Computed values

Ca6Au2NS [P21/c]
functional: r2SCAN+rVV10
N(EF) with SOC: 0.70 per eV per atom